{"formula": "FeCuO", "sg": "P4/nmm, tetragonal", "case": "sheet, 1-layer-thick film", "xc": "HISS", "remark": "not the ground state; doubtful: the cells may be in different spin or electronic states, so their differences needn't come from the stated change", "net magnetic moment μ [Bohr magnetons per atom]": 1.3}
{"formula": "Mo2RhPt", "sg": "Pmm2, orthorhombic", "case": "neutral platinum antisite on the rhodium site (PtRh), 32-atom host supercell", "xc": "r2SCAN", "mean outward displacement of first-shell atoms from the defect site [angstrom]": 0.014, "displacement d_max of the most displaced host atom [angstrom]": 0.026}
{"formula": "LaPtGe2", "sg": "Cmcm, orthorhombic", "xc": "r2SCAN", "ΔE_f [eV atom⁻¹]": -1.0}
{"formula": "RbNaZnS2", "sg": "C2/c, monoclinic", "xc": "PBEsol", "ΔE_f [eV atom⁻¹]": -1.0}
{"formula": "(0001) Cu3Si2 surface", "sg": "R-3m, rhombohedral", "case": "9.8 Å thick film", "xc": "HSE06", "remark": "doubtful", "workfunction [eV]": 5.0}
{"formula": "RhPtNiGa", "sg": "F-43m, cubic", "xc": "r2SCAN", "lattice parameter a [angstrom]": 5.976}
{"formula": "Si8C2Sn3Ge3", "sg": "C2, monoclinic", "xc": "LDA", "DOS within ~0.4 eV of E_F [states/eV per atom]": 0.125}
{"formula": "RuRhCoAl3", "sg": "P4mm, tetragonal", "case": "substitutional germanium impurity at the aluminum site (GeAl) (next to 4 Rh and 4 Ru), site fraction 1/12", "xc": "OFR2", "remark": "doubtful: it includes the strain energy of another functional's geometry", "substitution energy E_sub [eV]": 1.0}